Computed values

Cl-terminated Si0.5Ge0.5(100)-(2×1) (one Cl per dimer atom), reaction Cl* + PH2(tBu) → H* + PH(tBu)Cl (PH2(tBu) = (tert-butyl)phosphine), 1.22 nm² cell, gas at 10 Pa by transition-state theory on rev-vdW-DF2//r²SCAN+rVV10 (remark: this method missed its lab check on sticking probabilities; a lower path may exist; a lower, reacted state exists; one random arrangement of the alloy; with estimated vibrations) → log10 of the rate constant from the adsorbed state in s⁻¹ at 250 °C -5.2
bare W(110) slab, reaction [C4H9S]* + AlCl3 → Cl* + [C4H9S]AlCl2* at a full inhibitor layer of butanethiol (bound by BuSH → C4H9S* + ½ H2; 6.1 per nm²), 1.48 nm² cell, gas at 10 Pa by transition-state theory on rev-vdW-DF2//r²SCAN+rVV10 (remark: not checked against measurements; from a constrained structure, not a true saddle; the top may be a constrained point on the way into the layer; with estimated vibrations) → log10 of the rate constant from the adsorbed state in s⁻¹ at 250 °C -15.9
bare Mo(110) slab, reaction Ru(tmm)(CO)3 → Ru(tmm)(CO)2* + CO* (Ru(tmm)(CO)3 = tricarbonyl(trimethylenemethane)ruthenium) at a full inhibitor layer of acetylacetone (enol) (bound by Hacac → C5H7O2* + ½ H2; 3.3 per nm²), less one molecule per cell,, 1.54 nm² cell, gas at 10 Pa by transition-state theory on r²SCAN+rVV10 (remark: not checked against measurements; from a constrained structure, not a true saddle; the top may be a constrained point on the way into the layer; the top may be too high; with estimated vibrations) → log10 of the rate constant from the adsorbed state in s⁻¹ at 250 °C 7.4, base-10 logarithm of the reverse rate coefficient in s⁻¹ at 250 °C -0.6, log10 of the forward turnover frequency in s⁻¹ at 250 °C, neglecting the reverse reaction -0.9
Si(100)-2×1 fully covered by H–Si–Si–NH2 dimers with the same orientation along the row, reaction Si-H* + Ru(tmm)(CO)3 → Si-Ru(CO)3(tmm·H)* (Ru(tmm)(CO)3 = tricarbonyl(trimethylenemethane)ruthenium), 1.18 nm² cell, gas at 10 Pa by transition-state theory on HSE06-D3(BJ)//r²SCAN+rVV10 (remark: r2SCAN+rVV10 missed its lab check on sticking probabilities; from a constrained structure, not a true saddle; with estimated vibrations) → log10 of the rate constant from the adsorbed state in s⁻¹ at 250 °C -4.4